DFT results

Crystal  Space group  Method  Result
trigonal ScAsS  P3m1, no. 156  DFT-PBEsol  ΔE vs. competing phases 82 meV atom⁻¹; D(EF) 0.27 per eV per atom
GaGeTe3  R3m  r2SCAN+D4  V/N 30.1 Å³ per atom